According to HSE06, the Zr_{Al}–C_{O} complex in corundum (aluminium oxide) (charge 0, spin 1/2, about C1 symmetry, nucleus: Zr with 5 O at 2.00 to 2.18 Å and 1 C at 2.04 Å, part of the defect, 2.04 Å from the atom with the most spin) has a Nf↑ − Nf↓ in the atom's PAW sphere of 0.003 electrons. At the BEEF-vdW on rescaled rev-vdW-DF2 geometries level, inward diffusion of H at the stepped Ru(10-15) surface (the most weakly bound atom of an adsorbed layer of 9.9 H atoms/nm² (10 per cell), with the others left on the surface, from its most stable site on the surface to that up to 2.15 Å deep) (remark: not checked against measurements) shows an overall energy barrier without zero-point correction of 1.07 eV.